DFT results

Calculations on tetragonal ZrNbAs [I4/mmm] with DFT (PBEsol) yield a V/N of 18.0 Å^3/atom.

Calculations on tetragonal InGaAl2P4 [P-42m] ([001] axis strained uniaxially by +1.6%) with DFT (PBEsol) yield a V/N of 21.6 Å^3/atom.

With HSE12, we obtain for trigonal Pt2Cd [P-3m1] a V/N of 16.2 Å^3/atom.

Calculations on orthorhombic ordered Hf0.5Ti0.5Ir [Imma] with optB88-vdW yield a V/N of 16.4 Å^3/atom.

Calculations on monoclinic Sn3Se2Te [P21/m] with r2SCAN meta-GGA yield a V/N of 29.2 Å^3/atom.

With r2SCAN meta-GGA, we obtain for InGaAl2P2Sb2 [P2] (+2.4% biaxial strain in the (001) plane) a V/N of 26.5 Å^3/atom.

Calculations on tetragonal ordered Sn0.5Ge0.5S2 [P-42c] with DFT-LDA yield a V/N of 23.3 Å^3/atom.

Calculations on monoclinic Sn2MnTe4 [C2/m] with DFT (PBEsol) yield a V/N of 28.9 Å^3/atom.

With DFT-LDA, we obtain for cubic MgZnY4O8 [F-43m] a V/N of 13.7 Å^3/atom.

With r2SCAN+D3(BJ), we obtain for Sr2GeSiN4 [I-4] a V/N of 13.5 Å^3/atom.

With PET-OMAD-S+D3(BJ) (machine-learned potential), we obtain for BeZn3Se4 [P-43m] a V/N of 20.2 Å^3/atom.

Calculations on cubic Ca4Sc6O13 [I-43m] with MACE-MPA-0 (machine-learned potential) yield a V/N of 18.4 Å^3/atom.